Calculated properties

At the HSE06-D3(BJ)//r2SCAN+rVV10 level, the etch step (*Si)(*SiF)2SiF + F2(g) → (*Si)(*SiF)SiF2 + *SiF2 (F2 breaking the Si-Si chain bond) on F-terminated Si(110) (one F per surface Si atom) (simulation box with 1.25 nm² in-plane area) (remark: r2SCAN+rVV10 missed its lab check on barriers; a lower path may exist; for an etchant aimed at that atom, though a free one may go elsewhere) shows an intrinsic activation barrier (referenced to the adsorbed reactants) of 0.34 eV, a transition-state energy relative to the separated reactants of 0.30 eV and an overall barrier height (largest energy of any state relative to any preceding state) of 0.34 eV.

At the rev-vdW-DF2//r2SCAN+rVV10 level, the reaction O-W(NtBu)2(NMe2)* + H2S → O-W(NtBu)2(SH)* + HNMe2 (co-reactant's ligand exchange; following O-H* + W(NtBu)2(NMe2)2 → O-W(NtBu)2(NMe2)* + HNMe2; the grafted W is bonded to one O of the surface) on α-cristobalite SiO₂(101) at a hydroxyl coverage of 4.9 nm⁻² (one OH per silanol Si) (simulation box cross-sectional area: 1.63 nm2) (remark: r2SCAN+rVV10 missed its lab check on barriers; a lower path may exist) shows a transition-state energy above the adsorbed reactants of 1.04 eV, a transition-state energy relative to the separated reactants of 0.55 eV and a transition-state energy relative to the adsorbed products of 1.28 eV.